Simulation summary

As1 Ni1 O3 in R3m
functional: rSCAN
remark: doubtful
density of states within about 0.4 eV of the Fermi energy: 0.316 states/eV per atom

A15 Nb3Ge, gallium substitutional on germanium, 1 of 8 replaced
functional: r²SCAN
remark: doubtful: the average over energy may be far from the value at the Fermi level itself, and can even change the other way
density of states within about 0.4 eV of the Fermi energy: 1.049 states/eV per atom

Ta2O2F3 in C2/c
functional: r2SCAN+SOC
remark: doubtful
density of states within about 0.4 eV of the Fermi energy: 0.367 states/eV per atom

Ga5P2Bi3 in Imm2, Si substituting for Ga (next to 4 Bi), 20% Si
functional: r2SCAN+D3(BJ)
density of states within about 0.4 eV of the Fermi energy: 0.263 states/eV per atom

Co1 Ni1 Si4 in P4/mmm, ruthenium substitutional on cobalt, 1 of 4 replaced
functional: revTPSS
density of states within about 0.4 eV of the Fermi energy: 0.232 states/eV per atom

Mo2 Se3 Te5 W2 in Pm, antimony substitutional on tellurium (site 3 of 5), x_Sb = 20%
functional: optB88-vdW
density of states within about 0.4 eV of the Fermi energy: 0.397 states/eV per atom

Nb1 S2 Se2 W1 in P3m1, phosphorus substitutional on selenium (next to 3 Nb), 1 of 8 replaced
functional: LDA
density of states within about 0.4 eV of the Fermi energy: 0.421 states/eV per atom

Al12 W1 in Im-3
functional: PBEsol
density of states within about 0.4 eV of the Fermi energy: 0.322 states/eV per atom

Hf1 Mo1 N2 in P-6m2
functional: LDA
density of states within about 0.4 eV of the Fermi energy: 0.423 states/eV per atom

B2 MgAu, neutral antisite gold on the magnesium sublattice, supercell size: 32 atoms
functional: r²SCAN
density of states within about 0.4 eV of the Fermi energy: 0.284 states/eV per atom

Ag in Cmcm
functional: PBE
density of states within about 0.4 eV of the Fermi energy: 0.276 states/eV per atom
polarization-averaged intraband plasma energy: 8.918 eV
direction-averaged resistivity scaling figure of merit (ρ0λ): 8.605 10⁻¹⁶ Ω m²
experimental value: Ag (Fm-3m): plasma energy = 9.12 eV (Drude model)

K1 Ni2 Se2 in I4/mmm, magnesium substitutional on nickel, 1 of 10 replaced
functional: r²SCAN
density of states within about 0.4 eV of the Fermi energy: 0.923 states/eV per atom

C2 Mo3 P4 Ti3 in P-3m1
functional: r2SCAN+D3(BJ)-ATM
density of states within about 0.4 eV of the Fermi energy: 0.395 states/eV per atom

Ge7C in P-43m
functional: LAK
density of states within about 0.4 eV of the Fermi energy: 0.072 states/eV per atom

S4 Se4 Sn3 Ti1 in C2/m
functional: PBEsol
density of states within about 0.4 eV of the Fermi energy: 0.294 states/eV per atom

Ir1 Ni3 Pd2 Pt2 Si4 in Pm
functional: r²SCAN
density of states within about 0.4 eV of the Fermi energy: 0.276 states/eV per atom

LiGdAg2 in P4/mmm
functional: LAK
density of states within about 0.4 eV of the Fermi energy: 0.483 states/eV per atom
spin polarization near the Fermi level: 23.16 %
maximum site-projected spin moment: 7.069 μ_B

B2 Mn1 in P6/mmm, neutral manganese monovacancy, supercell size: 24 atoms
functional: revTPSS
density of states within about 0.4 eV of the Fermi energy: 0.284 states/eV per atom
spin polarization near the Fermi level: 19.14 %
cell spin magnetic moment: 3.663 μ_B
maximum site-projected spin moment: 2.407 μ_B

C3 Hf1 Ta2 in C2/m, niobium substitutional on tantalum, 1 of 10 replaced
functional: r2SCAN+SOC
density of states within about 0.4 eV of the Fermi energy: 0.263 states/eV per atom

Si4CGe3 in Amm2
functional: PBE
density of states within about 0.4 eV of the Fermi energy: 0.136 states/eV per atom

O9 Re2 W1 in P4/mmm, nitrogen substitutional on oxygen (site 1 of 4), x_N = 11.1%
functional: PBEsol
remark: doubtful
density of states within about 0.4 eV of the Fermi energy: 0.178 states/eV per atom

B1 Ga2 Ti6 in P-62m
functional: PBEsol
density of states within about 0.4 eV of the Fermi energy: 1.060 states/eV per atom

Mo1 Ta1 Te4 in P-6m2, neutral tellurium monovacancy (next to 3 Mo), supercell size: 24 atoms
functional: PBE
density of states within about 0.4 eV of the Fermi energy: 0.575 states/eV per atom

Co3 Pd1 Si4 in R3
functional: WC
remark: doubtful: the average over energy may be far from the value at the Fermi level itself, and can even change the other way
density of states within about 0.4 eV of the Fermi energy: 0.351 states/eV per atom

Ca1 Li1 Sn1 in P-6m2
functional: rev-vdW-DF2
density of states within about 0.4 eV of the Fermi energy: 0.461 states/eV per atom

Pt1 S1 Se1 in P21/m, phosphorus substitutional on selenium, x_P = 12.5%
functional: GFN1-xTB (tight binding)
remark: doubtful: it relaxed to a cell whose proportions differ from the given one's by over 8%
density of states within about 0.4 eV of the Fermi energy: 0.207 states/eV per atom

C1 N2 Ta6 in P-31m, neutral tantalum monovacancy, supercell size: 27 atoms
functional: PBE
density of states within about 0.4 eV of the Fermi energy: 0.375 states/eV per atom

Co3 Fe1 Ni3 Pd1 in P-4m2
functional: PBE
density of states within about 0.4 eV of the Fermi energy: 1.131 states/eV per atom
spin polarization near the Fermi level: -56.15 %
maximum site-projected spin moment: 2.589 μ_B

C4 Mo3 Si2 Ti3 in P3m1, hafnium substitutional on molybdenum (site 2 of 3), x_Hf = 16.7%
functional: MS2
density of states within about 0.4 eV of the Fermi energy: 0.432 states/eV per atom

As2 B1 Sc1 in Cm
functional: PBEsol
density of states within about 0.4 eV of the Fermi energy: 0.260 states/eV per atom

ThCr2Si2-type BaRu2As2 in I4/mmm, Ga substituting for As, 1 in 10
functional: PBEsol
density of states within about 0.4 eV of the Fermi energy: 0.406 states/eV per atom

1T-TiTe2 in P-3m1, I substituting for Te, 1 in 18
functional: PBE+D3(BJ)
density of states within about 0.4 eV of the Fermi energy: 0.525 states/eV per atom